Calculated properties

At the r²SCAN level, Ga₈V₃Zr₃ (space group No. 71) (remark: the magnetic order is undecided) shows a net magnetic moment μ of 0.0 μ_B/atom.
At the r2SCAN+rVV10 level, Mg₄KAs₃ (space group No. 123) shows a net magnetic moment μ of 0.0 μ_B/atom.
At the r²SCAN level, CsAgZrS3 (space group Cmcm) shows a net magnetic moment μ of 0.0 μ_B/atom.
According to r²SCAN, Sc₂PdN₂ (space group No. 139) has a net magnetic moment μ of 0.0 μ_B/atom.
According to r2SCAN+rVV10, In₂CuTe₃Br (space group No. 1) has a net magnetic moment μ of 0.0 μ_B/atom.
At the r2SCAN+rVV10 level, Au₃AgRb₄ (space group No. 229) shows a net magnetic moment μ of 0.0 μ_B/atom.
According to r²SCAN, Ni₂Zr₃Sc (space group No. 65) (remark: the magnetic order is undecided) has a net magnetic moment μ of 0.0 μ_B/atom.
According to r²SCAN, SnCrNaS₄ (space group No. 6) has a net magnetic moment μ of 0.0 μ_B/atom.
According to r²SCAN, BaBO₃H (space group No. 14) has a net magnetic moment μ of 0.0 μ_B/atom.
According to r²SCAN, NiMgF₄ (space group No. 65) has a net magnetic moment μ of 0.0 μ_B/atom.
At the r2SCAN+rVV10 level, LiSbSe₂ (space group No. 8) shows a net magnetic moment μ of 0.0 μ_B/atom.
According to r2SCAN+rVV10, NaTl2AlF6 (space group Fm-3m) has a net magnetic moment μ of 0.0 μ_B/atom.
According to GGA-PBEsol, MoTaHf (space group No. 74) has a net magnetic moment μ of 0.0 μ_B/atom.
At the r²SCAN level, ZnNaN₃Te (space group No. 39) shows a net magnetic moment μ of 0.0 μ_B/atom.
At the r²SCAN level, PdNaSi (space group No. 129) shows a net magnetic moment μ of 0.0 μ_B/atom.
According to r2SCAN+rVV10, GaInCdSe₄ (space group No. 82) has a net magnetic moment μ of 0.0 μ_B/atom.
According to rev-vdW-DF2, BiIrTe (space group P213) has a net magnetic moment μ of 0.0 μ_B/atom.
At the r2SCAN+rVV10 level, K₅Cs₂O₂I₃ (space group No. 139) shows a net magnetic moment μ of 0.0 μ_B/atom.
At the r2SCAN+rVV10 level, TlC₂O₂ (space group No. 2) shows a net magnetic moment μ of 0.0 μ_B/atom.
According to r2SCAN+U, RhFeLa₂O₆ (space group No. 148) has a net magnetic moment μ of 0.0 μ_B/atom.
At the r²SCAN level, BiPb₃AuAg (space group No. 5) shows a net magnetic moment μ of 0.0 μ_B/atom.
According to r²SCAN, Sc3Ru2In (space group P4/mmm) has a net magnetic moment μ of 0.0 μ_B/atom.
At the r2SCAN+rVV10 level, thallium(III) phosphate (TlPO₄) (space group No. 63) shows a net magnetic moment μ of 0.0 μ_B/atom.
According to r2SCAN+D4, Ge₂Te₃Br₄ (space group No. 164) has a net magnetic moment μ of 0.0 μ_B/atom.